MgO (Fm-3m), N on O's site next to N on O's site, charge -1, spin 1/2, about D2h symmetry, nucleus: N with 6 Mg at 2.09 to 2.12 Å, part of the defect and with the most spin, mean of 2 alike
functional: HSE06
¹⁴N A-tensor eigenvalue of smallest magnitude: -5.12 MHz
¹⁴N HFC principal value Aii (second largest in magnitude): -5.34 MHz
principal ¹⁴N hyperfine coupling constant of largest magnitude: 59.4 MHz
core-polarization contribution to the ¹⁴N isotropic hyperfine coupling constant: -21.5 MHz